First-principles data

PET-OMat-S (machine-learned potential) gives Cs₂ZnClI₃ [Immm, no. 71] (remark: without LO-TO splitting) a highest Γ-point phonon frequency of 135 cm-1.

PBEsol gives MgIn₂Se₂S₂ [C2, no. 5] (remark: without LO-TO splitting) a highest Γ-point phonon frequency of 333 cm-1.

PET-OMAD-S (machine-learned potential) predicts that MgIn2CdCl6 [R3] (remark: without LO-TO splitting) has a highest Γ-point phonon frequency of 284 cm-1.

r²SCAN gives VFeCo6 [P-6m2] (remark: doubtful: the run may have ended in a false, metastable or unconverged electronic or spin state; without LO-TO splitting) a highest Γ-point phonon frequency of 288 cm-1.

EAM (force field) gives TiCo6Al6 [Immm] (remark: without LO-TO splitting) a highest Γ-point phonon frequency of 347 cm-1.

PBEsol gives TiVInC [P6₃mc, no. 186] (remark: without LO-TO splitting) a highest Γ-point phonon frequency of 678 cm-1.

EAM (force field) predicts that Co₂Pt₂Cu₃ [R3m, no. 160] (remark: without LO-TO splitting) has a highest Γ-point phonon frequency of 282 cm-1.

PET-OMat-S (machine-learned potential) gives Mn₂Hg₅Ga [Pbam, no. 55] (remark: not the ground state; without LO-TO splitting) a highest Γ-point phonon frequency of 238 cm-1.

r2SCAN+D3(BJ) gives C8H5ClN4 [P-1] (at 3 GPa) (remark: without LO-TO splitting) a highest Γ-point phonon frequency of 3242 cm-1.

HSE06 gives Sc₄CSb₂ [I4/mmm, no. 139] (remark: without LO-TO splitting) a highest Γ-point phonon frequency of 554 cm-1.

MACE-MPA-0 (machine-learned potential) predicts that Rb₂NbBr₆ [C2/m, no. 12] (remark: without LO-TO splitting) has a highest Γ-point phonon frequency of 207 cm-1.

HSE06 predicts that Pt₅Cu₃ [Cmmm, no. 65] (remark: without LO-TO splitting) has a highest Γ-point phonon frequency of 216 cm-1.

SevenNet-l3i5 (machine-learned potential) gives LiSr2CuO4 [P4/mmm] (remark: without LO-TO splitting) a highest Γ-point phonon frequency of 570 cm-1.

SevenNet-0 (machine-learned potential) gives Ga2Zr6SO [Fm-3m] (remark: without LO-TO splitting) a highest Γ-point phonon frequency of 583 cm-1.

PBEsol gives Zr2NiGeSi [C2/m] (remark: without LO-TO splitting) a highest Γ-point phonon frequency of 415 cm-1.

HSE06 gives ZnIn₂ [Fm-3m, no. 225] (remark: without LO-TO splitting) a highest Γ-point phonon frequency of 134 cm-1.